Simulation summary

r2SCAN+SOC run on hexagonal magnesium tantalum boride (MgTa3B8) [P6/mmm], calcium-for-magnesium substitution, 1/4 substitution finished: substitution energy = -0.50 eV
PBEsol run on monoclinic MoRu7Co2 intermetallic [Cm], neutral ruthenium monovacancy (site 7 of 7), supercell of 30 atoms finished: density of states within about 0.4 eV of the Fermi level = 1.073 states/eV per atom
PET-OMat-S (machine-learned potential) run on trigonal RuCoCu2Al6 intermetallic [P3m1], neutral copper monovacancy (next to 8 Al and 3 Ru), 40-atom supercell, elemental reference states finished: formation energy = 1.31 eV
HSE06+D3(BJ) run on tetragonal ThNAt [P4/nmm], 2D form, layer number N = 1 finished: calculated band gap = 3.73 eV
r2SCAN run on LiNbO3-type ZnSnO3 [R3c] finished: shear modulus (Hill average) = 84.24 GPa, Young's modulus (Hill average) = 220.9 GPa, elastic constant C11 = 335.2 GPa, elastic constant C12 = 156.7 GPa, elastic constant C13 = 128.3 GPa, elastic constant C33 = 272.3 GPa
r2SCAN+D3(BJ)-ATM run on hexagonal ZnV4C2S(11-20) surface [P-6m2], 7.5 Å slab finished: density of states within about 0.2 eV of the Fermi level = 0.730 states/eV per atom
rMS-RPBEl run on Zr2Ti2CrN5 [I4/mmm], (110) surface, 8.7 Å film finished: calculated band gap = 0.00 eV
r2SCAN+SOC run on hexagonal Ba5Ca intermetallic [P-62m], (10-10) facet, 12.8 Å slab (remark: doubtful: the cells may differ in a second way, such as a distortion that only some of them made, so their differences needn't come from the stated change) finished: surface energy = 0.35 J/m2
HSE06 run on monoclinic calcium metatantalate (CaTa2O6) [C2/m], neutral calcium monovacancy, supercell of 36 atoms finished: calculated widest gap near the Fermi level = 2.697 eV, calculated gap between filled and empty levels = 2.215 eV, net spin moment of the cell = 2 μB, largest spin moment on one atom = 0.610 μB; vs experimental value: undoped CaTa2O6 (phase not stated): band gap 4.0 eV
r2SCAN run on monoclinic potassium sodium thallium bromide (KNaTl2Br4) [P2/m], indium-for-thallium substitution (site 1 of 2), 1/8 substitution finished: lattice constant a = 7.889 Å, lattice constant b = 4.544 Å, lattice constant c = 8.068 Å, mean distance from the doped site to its 6 nearest neighbours = 3.391 Å, change in volume per atom = -0.083 %
PBEsol run on monoclinic MgZr3Co4 intermetallic [C2/m] finished: net magnetic moment = 0.24 μB/atom
HSE06 run on FeB-type titanium monosilicide [Pnma], silver-for-titanium substitution, 1/16 substitution finished: substitution energy = 3.68 eV
mBEEF run on Ca2Cu4GaSi3 [P-4m2], neutral Cu vacancy (site 3 of 3), 30-atom cell, from the pure elements (remark: doubtful: it includes the strain energy of another functional's geometry) finished: formation energy = 0.98 eV
SevenNet-l3i5 (machine-learned potential) run on hexagonal magnesium iridium palladium germanide (Mg4IrPdGe2) [P-6m2] finished: shear modulus (Hill average) = 23.58 GPa, Young's modulus (Hill average) = 64.89 GPa, elastic constant C11 = 144.4 GPa, elastic constant C12 = 104.1 GPa, elastic constant C13 = 51.72 GPa, elastic constant C33 = 110.5 GPa
HSE06 run on tetragonal ZrPdIn2 intermetallic [P4/mmm], cadmium-for-indium substitution, 1/16 substitution finished: density of states within about 0.4 eV of the Fermi level = 0.369 states/eV per atom
GAM run on hexagonal LaNiIn intermetallic [P-62m], (10-10) facet, 6.4 Å slab (remark: doubtful: it includes the strain energy of another functional's geometry) finished: surface energy = 1.06 J/m2
TASK run on tetragonal La2Au2Ga intermetallic [P4/mbm], (100) facet, 15.7 Å slab finished: work function = 2.28 eV
HSE06+D3(BJ) run on orthorhombic silver(I) tricyanomethanide (AgC4N3) [Ima2], arsenic-for-carbon substitution (site 3 of 3), 1/32 substitution (remark: doubtful) finished: calculated widest gap near the Fermi level = 1.585 eV
rVV10 run on TaS2 [R-3m] finished: bulk modulus = 47 GPa
HSE06 run on Ga3NAs2 [C2221], Ge substituting for Ga (next to 2 N), 1 in 12 finished: calculated widest gap near the Fermi level = 0.625 eV, calculated gap between filled and empty levels = 0.000 eV
r2SCAN+rVV10 run on hexagonal Pd3Au3Ga2 intermetallic [P-62m], zinc-for-palladium substitution, 1/9 substitution (remark: doubtful) finished: substitution energy = 0.68 eV
r2SCAN run on orthorhombic barium calcium germanide (BaCaGe) [Pnma], magnesium-for-calcium substitution, 1/8 substitution finished: lattice constant a = 8.543 Å, lattice constant b = 5.048 Å, lattice constant c = 9.119 Å, mean distance from the doped site to its 4 nearest neighbours = 3.033 Å, change in volume per atom = -1.685 %
r2SCAN run on tetragonal MoCo3Al2 intermetallic [P4/mmm], (101) facet, 13.1 Å slab finished: surface energy = 2.98 J/m2
r2SCAN run on monoclinic Zr7C3N4 [Cm], neutral carbon monovacancy (site 2 of 3), supercell of 42 atoms finished: density of states within about 0.4 eV of the Fermi level = 0.258 states/eV per atom